Simulation summary

Formula  Space group  Case  Method  Remark  Result
O5Ta2  Cmmm  neutral point defect v_Ta, periodic cell with 28 atoms  PBEsol  doubtful: the moment doesn't fit the electron count, so bands are partly filled on this k-mesh  net magnetic moment of the simulation cell (spin only) 2.011 μ_B; maximum spin magnetic moment on a single atom 0.830 μ_B
ordered ScSe0.5S0.5  P63/mmc  neutral point defect v_Sc, 32-atom cell, μi = μi(pure element)  PBEsol  -  formation energy E_f 1.9 eV